Simulation summary

Compound & System & Method & Cell volume per cation [Å3] & c/a ratio & Average internal parameter u \\
\hline
wurtzite AlN with Ca on 25% of the cation sites and Zr on 25% of the cation sites & stress-free, one quasi-random Al24Ca12Zr12N48 cell & r2SCAN+rVV10 & 26.16 & 1.497 & 0.4027 \\